Calculated properties

| crystal | space group | functional | result |
|---|---|---|---|
| hexagonal ZnIrNb | P-62m, hexagonal | r2SCAN | PDOS(EF) of niobium 4d orbitals per eV per atom of Nb 1.16; PDOS(EF) of iridium 5d orbitals per eV per atom of Ir 0.48; PDOS(EF) of zinc 3d orbitals per eV per atom of Zn 0.022 |
| BaMg3Ga2 | Immm | r2SCAN | PDOS(EF) of barium 5d orbitals per eV per atom of Ba 0.36; PDOS(EF) of gallium 4s orbitals per eV per atom of Ga 0.016; PDOS(EF) of gallium 4p orbitals per eV per atom of Ga 0.70 |
| TlCuSnTe3 | P21/m | r2SCAN+rVV10 | PDOS(EF) of tellurium 5p orbitals per eV per atom of Te 0.46 |
| monoclinic Ga (gallium) | C2/m, monoclinic | r2SCAN | PDOS(EF) of gallium 4s orbitals per eV per atom of Ga 0.080; PDOS(EF) of gallium 4p orbitals per eV per atom of Ga 0.25 |
| tetragonal SnSc4Ge2 | I-42d, tetragonal | r2SCAN | PDOS(EF) of scandium 3d orbitals per eV per atom of Sc 0.25; PDOS(EF) of tin 5s orbitals per eV per atom of Sn 0.001; PDOS(EF) of tin 5p orbitals per eV per atom of Sn 0.019; PDOS(EF) of germanium 4s orbitals per eV per atom of Ge 0.001; PDOS(EF) of germanium 4p orbitals per eV per atom of Ge 0.012 |
| Fe3Al | Immm | r2SCAN | PDOS(EF) of iron 3d orbitals per eV per atom of Fe 0.42; PDOS(EF) of aluminum 3p orbitals per eV per atom of Al 0.21 |
| Au2GeTe | R-3m | r2SCAN | PDOS(EF) of gold 5d orbitals per eV per atom of Au 0.14; PDOS(EF) of germanium 4s orbitals per eV per atom of Ge 0.071; PDOS(EF) of germanium 4p orbitals per eV per atom of Ge 0.51; PDOS(EF) of tellurium 5s orbitals per eV per atom of Te 0.023; PDOS(EF) of tellurium 5p orbitals per eV per atom of Te 0.72 |
| orthorhombic NpCe2N4 | Pbam, orthorhombic | r2SCAN | PDOS(EF) of cerium 5d orbitals per eV per atom of Ce 0.084; PDOS(EF) of cerium 4f orbitals per eV per atom of Ce 1.38; PDOS(EF) of neptunium 6d orbitals per eV per atom of Np 0.026; PDOS(EF) of neptunium 5f orbitals per eV per atom of Np 0.27; PDOS(EF) of nitrogen 2p orbitals per eV per atom of N 0.014 |
| Ti4ZnGa11 | P4mm | r2SCAN | PDOS(EF) of titanium 3d orbitals per eV per atom of Ti 0.70; PDOS(EF) of zinc 3d orbitals per eV per atom of Zn 0.011; PDOS(EF) of gallium 4s orbitals per eV per atom of Ga 0.021; PDOS(EF) of gallium 4p orbitals per eV per atom of Ga 0.092 |
| orthorhombic AmAgBaSe3 | Cmcm, orthorhombic | r2SCAN+rVV10 | PDOS(EF) of silver 4d orbitals per eV per atom of Ag 0.074; PDOS(EF) of barium 5d orbitals per eV per atom of Ba 0.087; PDOS(EF) of americium 6d orbitals per eV per atom of Am 0.061; PDOS(EF) of americium 5f orbitals per eV per atom of Am 2.13; PDOS(EF) of selenium 4p orbitals per eV per atom of Se 0.28 |
| tetragonal Cu2TiP | I41/amd, tetragonal | r2SCAN | PDOS(EF) of titanium 3d orbitals per eV per atom of Ti 1.35; PDOS(EF) of copper 3d orbitals per eV per atom of Cu 0.096; PDOS(EF) of phosphorus 3p orbitals per eV per atom of P 0.12 |
| La | P6/mmm | r2SCAN | PDOS(EF) of lanthanum 5d orbitals per eV per atom of La 1.17; PDOS(EF) of lanthanum 4f orbitals per eV per atom of La 0.11 |